DFT (r2SCAN) gives the Mössbauer hyperfine parameters of 237Np in MgInNpCl$_{6}$ (magnesium indium neptunium chloride) (No. 163) an isomer shift (IS) at the Np site relative to NpAl$_{2}$ of 29 mm/s.
r2SCAN+rVV10 gives the 237Np Mössbauer spectrum of RbNiNpS3 (P21/m) an isomer shift (IS) at the Np site relative to NpAl$_{2}$ of 5 mm/s.
DFT (r2SCAN) gives the 237Np Mössbauer spectrum of NaHgNpBr6 (P312) an isomer shift (IS) at the Np site relative to NpAl$_{2}$ of 28 mm/s.
DFT (r2SCAN) predicts that the Mössbauer hyperfine parameters of 237Np in cubic perovskite BaNpO$_{3}$ has an isomer shift (IS) at the Np site relative to NpAl$_{2}$ of -11 mm/s and a Np quadrupole coupling constant of 0.00 mm/s.
DFT (r2SCAN) predicts that the Mössbauer hyperfine parameters of 237Np in Li$_{2}$NiNpO$_{6}$ (lithium nickel neptunium oxide) (No. 1) has an isomer shift (IS) at the Np site relative to NpAl$_{2}$ of -82 mm/s.
r2SCAN+rVV10 gives the Mössbauer hyperfine parameters of 237Np in Tl$_{3}$ThNp$_{2}$Te$_{6}$ (thallium thorium neptunium telluride) (No. 12) an isomer shift (IS) at the Np site relative to NpAl$_{2}$ of 23 mm/s.
DFT (r2SCAN) gives the Mössbauer hyperfine parameters of 237Np in Ag$_{6}$NpCl$_{12}$ (silver neptunium chloride) (No. 148) an isomer shift (IS) at the Np site relative to NpAl$_{2}$ of -4 mm/s.
DFT (r2SCAN) gives the 237Np Mössbauer spectrum of NaPb2NpBr8 (P2/m) an isomer shift (IS) at the Np site relative to NpAl$_{2}$ of 29 mm/s.
DFT (r2SCAN) gives the Mössbauer hyperfine parameters of 237Np in RbNpWO$_{6}$ (rubidium neptunium tungsten oxide) (No. 74) an isomer shift (IS) at the Np site relative to NpAl$_{2}$ of -40 mm/s.
DFT (r2SCAN) predicts that the 237Np Mössbauer spectrum of Li2YNpF8 (I-4) has an isomer shift (IS) at the Np site relative to NpAl$_{2}$ of 36 mm/s.
DFT (r2SCAN) gives the Mössbauer hyperfine parameters of 237Np in Chevrel phase NpMo$_{6}$Se$_{8}$ an isomer shift (IS) at the Np site relative to NpAl$_{2}$ of 30 mm/s.
r2SCAN+rVV10 predicts that the 237Np Mössbauer spectrum of Cs2LiNp2S6 (C2/m) has an isomer shift (IS) at the Np site relative to NpAl$_{2}$ of -13 mm/s.
r2SCAN+rVV10 gives the Mössbauer hyperfine parameters of 237Np in K$_{2}$CrNpTe$_{4}$ (potassium chromium neptunium telluride) (No. 10) an isomer shift (IS) at the Np site relative to NpAl$_{2}$ of 18 mm/s.
DFT (r2SCAN) predicts that the 237Np Mössbauer spectrum of RbPaNpO6 (Imma) has an isomer shift (IS) at the Np site relative to NpAl$_{2}$ of -62 mm/s.
DFT (r2SCAN) predicts that the Mössbauer hyperfine parameters of 237Np in K$_{2}$PtNp$_{3}$O$_{12}$ (potassium platinum neptunium oxide) (No. 166) has an isomer shift (IS) at the Np site relative to NpAl$_{2}$ of -61 mm/s.
r2SCAN+rVV10 predicts that the Mössbauer hyperfine parameters of 237Np in NpH$_{2}$Br (No. 166) has an isomer shift (IS) at the Np site relative to NpAl$_{2}$ of 22 mm/s.
DFT (r2SCAN) gives the Mössbauer hyperfine parameters of 237Np in Rb$_{2}$GaNpBr$_{6}$ (rubidium gallium neptunium bromide) (No. 14) an isomer shift (IS) at the Np site relative to NpAl$_{2}$ of 29 mm/s.
r2SCAN+rVV10 gives the 237Np Mössbauer spectrum of Sr2CeNpS6 (P21/c) an isomer shift (IS) at the Np site relative to NpAl$_{2}$ of -6 mm/s.
DFT (r2SCAN) gives the Mössbauer hyperfine parameters of 237Np in CsInNpBr$_{6}$ (cesium indium neptunium bromide) (No. 149) an isomer shift (IS) at the Np site relative to NpAl$_{2}$ of 0.00 mm/s.
DFT (r2SCAN) gives the Mössbauer hyperfine parameters of 237Np in BaSrNp$_{2}$O$_{6}$ (barium strontium neptunium oxide) (No. 65) an isomer shift (IS) at the Np site relative to NpAl$_{2}$ of -10 mm/s.
r2SCAN+rVV10 gives the Mössbauer hyperfine parameters of 237Np in Rb$_{3}$La$_{3}$NpS$_{8}$ (rubidium lanthanum neptunium sulfide) (No. 166) an isomer shift (IS) at the Np site relative to NpAl$_{2}$ of -4 mm/s.
DFT (r2SCAN) gives the Mössbauer hyperfine parameters of 237Np in Li$_{3}$RhNp$_{2}$Se$_{6}$ (lithium rhodium neptunium selenide) (No. 12) an isomer shift (IS) at the Np site relative to NpAl$_{2}$ of 19 mm/s.
DFT (r2SCAN) gives the Mössbauer hyperfine parameters of 237Np in NpPd$_{2}$Ge$_{2}$ (neptunium palladium germanide) (No. 139) an isomer shift (IS) at the Np site relative to NpAl$_{2}$ of 22 mm/s.
DFT (r2SCAN) gives the Mössbauer hyperfine parameters of 237Np in CdAlNpO$_{6}$ (cadmium aluminum neptunium oxide) (No. 163) an isomer shift (IS) at the Np site relative to NpAl$_{2}$ of -80 mm/s, a Np quadrupole coupling constant of 64.57 mm/s, an electric field gradient V$_{zz}$ at Np of 33.0 ×10²¹ V/m² and a η$_{Q}$(Np) of 0.00.
DFT (r2SCAN) gives the Mössbauer hyperfine parameters of 237Np in Na$_{2}$NpTaN$_{4}$ (sodium neptunium tantalum nitride) (No. 10) an isomer shift (IS) at the Np site relative to NpAl$_{2}$ of -32 mm/s.
r2SCAN+rVV10 predicts that the Mössbauer hyperfine parameters of 237Np in KTl$_{3}$Np$_{2}$Te$_{6}$ (potassium thallium neptunium telluride) (No. 12) has an isomer shift (IS) at the Np site relative to NpAl$_{2}$ of 14 mm/s.
DFT (r2SCAN) gives the Mössbauer hyperfine parameters of 237Np in TlPb$_{2}$NpBr$_{8}$ (thallium lead neptunium bromide) (No. 10) an isomer shift (IS) at the Np site relative to NpAl$_{2}$ of 30 mm/s.
r2SCAN+rVV10 gives the Mössbauer hyperfine parameters of 237Np in Ba$_{2}$CuNpS$_{5}$ (barium copper neptunium sulfide) (No. 36) an isomer shift (IS) at the Np site relative to NpAl$_{2}$ of -11 mm/s.
DFT (r2SCAN) gives the 237Np Mössbauer spectrum of U2NpN6 (C2/m) an isomer shift (IS) at the Np site relative to NpAl$_{2}$ of -40 mm/s.
DFT (r2SCAN) predicts that the Mössbauer hyperfine parameters of 237Np in LiNpClF$_{4}$ (No. 12) has an isomer shift (IS) at the Np site relative to NpAl$_{2}$ of -6 mm/s.
DFT (r2SCAN) predicts that the Mössbauer hyperfine parameters of 237Np in AuNpN (gold neptunium nitride) (No. 129) has an isomer shift (IS) at the Np site relative to NpAl$_{2}$ of -10 mm/s.
r2SCAN+rVV10 gives the Mössbauer hyperfine parameters of 237Np in Ga$_{2}$NpF$_{6}$ (gallium neptunium fluoride) (No. 164) an isomer shift (IS) at the Np site relative to NpAl$_{2}$ of -2 mm/s.